DFT results

[HSE] In-for-Sn substitution in suspended single-layer SnSe with puckered (phosphorene-like) structure (remark: one charge is never the lowest in HSE06 (negative U); such values missed their lab check): (0/+1) level relative to the valence band maximum = 0.71 eV, (0/+1) level's depth below the conduction band minimum = 0.89 eV, (+1/0) charge transition level relative to the vacuum level = -4.07 eV, (-1/0) level relative to the valence band maximum = 0.61 eV, (-1/0) level's depth below the conduction band minimum = 0.99 eV, (0/-1) charge transition level relative to the vacuum level = -4.17 eV
[ωB97M-V//r2SCAN+rVV10] Si₂Cl₆ on amorphous Al₂O₃ bearing 7.2 nm⁻² F, coverage 0.90 per nm², intact (remark: not checked against measurements; one small patch, and a learned potential made the glass; the surface is metastable, as it has a lower form): adsorption energy E_ads (negative = exothermic) = -0.86 eV
[LAK] TaNi₂TeSe in Pnma, r2SCAN structure, axes b < a < c (remark: without dispersion, so weakly bound layers or chains may lie too far apart): specific Sharvin conductance, (001) plane = 0.0459 ×10¹⁵ S/m², specific Sharvin conductance, (100) plane = 0.464 ×10¹⁵ S/m², specific Sharvin conductance, (010) plane = 0.405 ×10¹⁵ S/m², specific Sharvin conductance, (110) plane = 0.416 ×10¹⁵ S/m², specific Sharvin conductance, (101) plane = 0.434 ×10¹⁵ S/m², specific Sharvin conductance, (011) plane = 0.398 ×10¹⁵ S/m²
[transition-state theory on r2SCAN+rVV10] a-Si₃N₄ with 4.3 NH₂/nm² and 4.3 NH/nm², tricarbonyl(2,3-dimethylbutadiene)ruthenium adsorbed on a full inhibitor layer of acetylacetone (enol) (bound by Hacac + NH2* → C5H7O2* + NH3; 3.4 per nm²), 1.16 nm² cell, gas at 10 Pa (remark: not checked against measurements; one patch of a glass that a learned potential made; the slab has a lower form; with estimated vibrations): log₁₀ of the equilibrium fractional surface coverage of the undissociated molecule at 250 °C, reactions excluded = -9.7